Formula & Symmetry & observed & Functional & r2SCAN high-frequency relative permittivity \\
\hline
Ho2SnI2 & R-3m & - & DFT-r2SCAN & 13.19 \\
tetragonal ordered CuIn$_{0.5}$Al$_{0.5}$Te$_{2}$ & #121 & - & DFT-r2SCAN & 9.96 \\
trigonal InO$_{3}$Si & #162 & - & DFT-r2SCAN & 3.48 \\
B4 MgS & - & MgS (rock salt, Fm-3m): electronic permittivity 5.1 & DFT-r2SCAN & 3.76 \\
triclinic AgGaS$_{5}$Zn$_{3}$ & #1 & - & DFT-r2SCAN & 5.71 \\
orthorhombic CdCuGaS$_{3}$ & #20 & - & DFT-r2SCAN & 6.90 \\
monoclinic AuInSe$_{2}$ & #9 & - & DFT-r2SCAN & 7.34 \\
Ca3Ti2O7 & Cmc21 & - & DFT-r2SCAN & 4.88 \\
cubic GaN & - & electronic permittivity 5.35 (zinc blende, single crystal, 300 K) & DFT-r2SCAN & 5.47 \\
hexacelsian (Al$_{2}$BaO$_{8}$Si$_{2}$) & #147 & - & DFT-r2SCAN & 2.49 \\
orthorhombic CsCuS$_{3}$Zr & #63 & - & DFT-r2SCAN & 7.00 \\
monoclinic K$_{2}$NdO$_{15}$P$_{5}$ & #9 & - & DFT-r2SCAN & 2.50 \\
AgV3O8 & P21/m & - & DFT-r2SCAN & 6.12 \\
monoclinic CaS$_{2}$Se$_{2}$Y$_{2}$ & #10 & - & DFT-r2SCAN & 5.46 \\
hexagonal ordered Ga$_{0.5}$Al$_{0.5}$Te & #187 & - & DFT-r2SCAN & 7.29 \\
cubic CaSc$_{2}$Se$_{4}$ & #227 & - & DFT-r2SCAN & 6.05 \\
orthorhombic Cd$_{2}$MgS$_{3}$ & #36 & - & DFT-r2SCAN & 4.74 \\
Zn2PN3 & Cmc21 & - & DFT-r2SCAN & 5.01 \\
tetragonal Ag$_{2}$GeTe$_{4}$Zn & #82 & - & DFT-r2SCAN & 11.76 \\
tetragonal BaCdFSb & #129 & - & DFT-r2SCAN & 8.01 \\
Na$_{5}$AsS$_{4}$Br$_{2}$ & #38 & - & DFT-r2SCAN & 3.27 \\
rhombohedral AlB$_{2}$O$_{6}$Sc & #148 & - & DFT-r2SCAN & 3.37 \\
monoclinic BeF$_{6}$KY & #11 & - & DFT-r2SCAN & 2.12 \\
AgMg2InSe4 & Cm & - & DFT-r2SCAN & 5.92 \\
orthorhombic Hg$_{2}$S$_{3}$Zn & #36 & - & DFT-r2SCAN & 7.60 \\
HgZnTeSe & R3m & - & DFT-r2SCAN & 11.18 \\
orthorhombic AsO$_{2}$Tl & #29 & - & DFT-r2SCAN & 4.85 \\
barium nickel trioxide & P6$_{3}$cm & - & DFT-r2SCAN & 5.57 \\
orthorhombic FKNb$_{2}$O$_{6}$Sr & #74 & - & DFT-r2SCAN & 4.77 \\
In2(CN2)3 & R-3c & - & DFT-r2SCAN & 3.82 \\
monoclinic Ag$_{5}$BiO$_{4}$ & #14 & - & DFT-r2SCAN & 6.94 \\
trigonal ordered CdSe$_{0.8}$S$_{0.2}$ & #156 & - & DFT-r2SCAN & 6.19 \\